DFT results

* NbWSn₂Se₈ (P3m1, trigonal), at p = 6 GPa: r2SCAN mean density of states in a window of roughly ±0.4 eV centred on EF 0.364 states/eV per atom
* Hf₂Zr₃TaN₆ (P3m1, trigonal), -1.5% isotropic strain within the (0001) plane: r2SCAN mean density of states in a window of roughly ±0.4 eV centred on EF 0.285 states/eV per atom, strain energy 10.66 meV/atom, mean in-plane stress σ∥ (positive = tensile) -9.617 GPa
* HfZrVRe3 (P63mc), +3% biaxial strain in the (0001) plane: PBEsol mean density of states in a window of roughly ±0.4 eV centred on EF 0.786 states/eV per atom, strain energy 37.72 meV/atom, mean in-plane stress σ∥ (positive = tensile) 11.67 GPa
* WMo₃N₄ (Pmm2, orthorhombic): PBEsol mean density of states in a window of roughly ±0.4 eV centred on EF 0.536 states/eV per atom, total-energy difference E − E(ordered Fmm2) -0.413 meV/atom